DFT results

Crystal & Symmetry & Case & Functional & Remark & Result \\
\hline
orthorhombic AlPd₂ & Cmc2₁ & in the Au₂Al lattice & DFT (PBEsol) & - & mean density of states in a window of roughly ±0.2 eV centred on EF 0.373 states/eV per atom \\
Ti2Bi & I4/mmm & +3% biaxial strain in the (100) plane & DFT (PBEsol) & - & mean density of states in a window of roughly ±0.2 eV centred on EF 1.200 states/eV per atom; strain energy 9.536 meV per atom; average in-plane stress (tensile positive) 2.611 GPa \\
Ta3MoSi2C2 & P3m1 & - & hybrid DFT (HSE06) & - & mean density of states in a window of roughly ±0.2 eV centred on EF 0.238 states/eV per atom \\
tetragonal RuCoCaGe₂ & I-4m2 & - & SCAN & - & mean density of states in a window of roughly ±0.2 eV centred on EF 0.565 states/eV per atom \\
orthorhombic Al₂RuW & Ama2 & in the WRuIr₂ lattice & DFT (r2SCAN) & doubtful & mean density of states in a window of roughly ±0.2 eV centred on EF 0.540 states/eV per atom \\
trigonal ordered Ba₀.₅Ca₀.₅ZnGe & P-3m1 & - & BEEF-vdW & - & mean density of states in a window of roughly ±0.2 eV centred on EF 0.186 states/eV per atom \\
tetragonal In₂CdSr₃ & P4/mmm & - & SG4 & - & mean density of states in a window of roughly ±0.2 eV centred on EF 0.624 states/eV per atom \\
orthorhombic ZnRhRuZr & Pmmm & - & WC & - & mean density of states in a window of roughly ±0.2 eV centred on EF 0.581 states/eV per atom; mean magnitude of the group velocity on the Fermi surface 3.861 10⁵ m/s \\
hexagonal InRe & P6/mmm & - & DFT (r2SCAN) & - & mean density of states in a window of roughly ±0.2 eV centred on EF 0.353 states/eV per atom \\
rhombohedral CrBaF₆ & R-3m & (0001) biaxial strain, ε = -1% & DFT (r2SCAN) & doubtful: the run may have ended in a false, metastable or unconverged electronic or spin state & mean density of states in a window of roughly ±0.2 eV centred on EF 0.628 states/eV per atom; spin polarisation of the electronic states near the Fermi level 100 % \\
TaAl2 & P6/mmm & - & DFT (r2SCAN) & - & mean density of states in a window of roughly ±0.2 eV centred on EF 0.692 states/eV per atom; mean magnitude of the group velocity on the Fermi surface 3.717 10⁵ m/s \\
Ir2CuZn3 & Cmmm & on the lattice of Ir2AuZn3 & DFT (r2SCAN) & - & mean density of states in a window of roughly ±0.2 eV centred on EF 0.192 states/eV per atom \\